At the TPSS level, K2HgGeSe4 in No. 121 (remark: doubtful) shows a hole effective mass mh* harmonically averaged over directions of 1.108 m0.